{"formula": "MgPd2Al5", "sg": "Immm, No. 71", "xc": "r2SCAN", "interband ε2 (0.5 eV)": 56, "interband ε2 (0.75 eV)": 53, "interband ε2 (1 eV)": 44, "interband ε2 (1.25 eV)": 37, "interband ε2 (1.5 eV)": 26, "interband ε2 (2 eV)": 19}
{"formula": "Ba2CoPtO6", "sg": "P-3m1, No. 164", "xc": "HSE06", "calculated band gap [eV]": 2.44}
{"formula": "Ag4Zn3Ga", "sg": "P4/mmm", "xc": "r2SCAN", "mean Bader charge (Ag) [e]": -0.28, "mean Bader charge (Zn) [e]": 0.31, "mean Bader charge (Ga) [e]": 0.18}
{"formula": "Tl2MnTi2S6", "sg": "C2/m, No. 12", "xc": "r2SCAN shifted to the HSE06 gap", "refractive index at long wavelengths": 3.25, "electronic permittivity": 10.6, "refractive index at 589 nm": 3.16, "birefringence at long wavelengths": 0.232, "birefringence at 589 nm": 0.827, "onset of direct absorption at 1 per μm [eV]": 1.34}